First-principles data

| formula | symmetry | system | theory | remark | effective carrier density derived from the magnitude of the averaged Hall coefficient at 295 K [×10²² cm⁻³] | carrier Hall mobility normalised to a mean free path of 1 nm at 295 K [cm²/Vs] |
|---|---|---|---|---|---|---|
| hexagonal ZrCuGa | P6₃/mmc, No. 194 | r2SCAN structure | r2SCAN + Boltzmann transport with a constant mean free path | this method missed its lab check; the lattice has imaginary phonons at 295 K in one or more functionals | 3.05 | 1.91 |
| tetragonal Pd₅TlSe | P4/mmm, No. 123 | r2SCAN structure | r2SCAN with spin–orbit coupling + Boltzmann transport with a constant mean free path | the same calculation in r2SCAN missed its lab check | 1.60 | 2.01 |
| orthorhombic YAlGe | Cmcm, No. 63 | r2SCAN structure, axes a < c < b | r2SCAN with spin–orbit coupling + Boltzmann transport with a constant mean free path | the same calculation in r2SCAN missed its lab check; so anisotropic that a polycrystal's value can lie far from the mean | 1.58 | 1.88 |
| orthorhombic CaAg₂ | Imma, No. 74 | r2SCAN structure, axes a < b < c | HSE06 + Boltzmann transport with a constant mean free path | the same calculation in r2SCAN missed its lab check | 1.56 | 2.71 |